Simulation summary

1. GaAlP2 (I-42d), neutral P_Ga, 32-site supercell, all Δμ = 0 relative to the elemental phases: LDA (remark: doubtful: it includes the strain energy of another functional's geometry) formation energy E_f 2.4 eV
2. MgCl2 (P42/mnm), neutral Cl vacancy, under -1% of biaxial strain in the (001) plane, 24-atom cell, Mg-rich: PET-OMat-S (machine-learned potential) formation energy E_f 1.6 eV
3. CdZn2Te3 (P3m1), neutral Zn_Cd, 24-site supercell, all Δμ = 0 relative to the elemental phases: SevenNet-0 (machine-learned potential) formation energy E_f -0.1 eV
4. In3As2Sb (Pm), neutral As vacancy (site 4 of 4), 24-atom cell, from the pure elements: PBE+D3(BJ) (remark: doubtful: it includes the strain energy of another functional's geometry) formation energy E_f 2.3 eV
5. KLiTa2O6 (C2), neutral Va_Ta (site 2 of 2), 30-site supercell, all Δμ = 0 relative to the elemental phases: LAK (remark: doubtful: it includes the strain energy of another functional's geometry) formation energy E_f 17.2 eV
6. Zr2InC MAX phase, neutral Zr_i, 32-site supercell, all Δμ = 0 relative to the elemental phases: PBE (remark: doubtful: it includes the strain energy of another functional's geometry) formation energy E_f 4.7 eV
7. Hg4GaVO8 (F222), neutral Hg vacancy (site 2 of 2), 28-atom cell, from the pure elements: PBEsol formation energy E_f 3.1 eV
8. Ga2AlP2As (P3m1), neutral As vacancy, 24-atom cell, from the pure elements: PBEsol (remark: doubtful) formation energy E_f 3.5 eV
9. InAlPAs (P3m1), neutral Va_As (site 3 of 3), 36-site supercell, all Δμ = 0 relative to the elemental phases: PET-OMat-S (machine-learned potential) formation energy E_f 3.7 eV
10. Si4C3Ge (Amm2), neutral Ge vacancy, 32-atom cell, from the pure elements: PBE formation energy E_f -0.8 eV
11. CdZnP2S6 (C2), neutral S interstitial, 30-atom cell, from the pure elements: PBE+D3 (remark: doubtful: it includes the strain energy of another functional's geometry) formation energy E_f 1.9 eV
12. C49 TiSi2 (Cmcm), neutral Ti vacancy, 30-atom cell, Si-rich: revTPSS (remark: doubtful: it includes the strain energy of another functional's geometry) formation energy E_f 1.1 eV
13. rock-salt InN, neutral Va_N, in the indium-rich limit, using a cell of 32 atoms: PBE (remark: doubtful: it includes the strain energy of another functional's geometry) formation energy E_f 1.8 eV
14. In4SbP3 (P-43m), neutral P_Sb, 32-site supercell, all Δμ = 0 relative to the elemental phases: PBE (remark: doubtful: it includes the strain energy of another functional's geometry) formation energy E_f -0.9 eV
15. W2Ni3Si (P63/mmc), neutral Ni vacancy, 36-atom cell, from the pure elements: MACE-MPA-0 (machine-learned potential) formation energy E_f 1.4 eV
16. InGa5As6 (Pmm2), neutral Va_Ga (site 1 of 3), 24-site supercell, all Δμ = 0 relative to the elemental phases: PBEsol formation energy E_f 3.2 eV
17. CSi5 (P3m1), neutral Va_Si (site 2 of 5), in the silicon-rich limit, using a cell of 24 atoms: SCAN (remark: doubtful: it includes the strain energy of another functional's geometry) formation energy E_f 2.7 eV
18. B6PN5 (P31m), neutral Va_B (next to 3 N), 36-site supercell, all Δμ = 0 relative to the elemental phases: MACE-MPA-0 (machine-learned potential) formation energy E_f 1.7 eV
19. Sb4Te5Se (P1), neutral Se_Sb (site 2 of 4), 30-site supercell, all Δμ = 0 relative to the elemental phases: MACE-MPA-0+D3(BJ) (machine-learned potential) formation energy E_f 0.8 eV
20. InAlN2 (I-42d), neutral Cu_i, 32-site supercell, all Δμ = 0 relative to the elemental phases: PBEsol formation energy E_f 3.8 eV
21. Mo4Se7S, neutral Va_Se (site 1 of 3) in a sheet, 36-site supercell, all Δμ = 0 relative to the elemental phases: PBE (remark: doubtful: it includes the strain energy of another functional's geometry) formation energy E_f 2.2 eV
22. Si2GeO6 (C2), neutral Cu_i, 54-site supercell, all Δμ = 0 relative to the elemental phases: PBE (remark: doubtful) formation energy E_f 4.0 eV
23. ScAlN2 (P-4m2), neutral Va_Sc, 32-site supercell, all Δμ = 0 relative to the elemental phases: MACE-MPA-0 (machine-learned potential) formation energy E_f 7.6 eV
24. WMoGeSi3 (Amm2), neutral W_Mo, 36-site supercell, all Δμ = 0 relative to the elemental phases: r²SCAN (remark: doubtful: it includes the strain energy of another functional's geometry) formation energy E_f 0.5 eV